RaHfS3 (Pm-3m) by r²SCAN+rVV10 => average volume of radium atoms by Bader partitioning 30.1 Å3, average volume of hafnium atoms by Bader partitioning 11.8 Å3, average volume of sulfur atoms by Bader partitioning 27.8 Å3